With r2SCAN-L, we obtain for BaSr3S2H4 in Cm an energy of mixing from Ba2SH2 and Sr2SH2 in the P-3m1 structure of 10.37 meV/atom.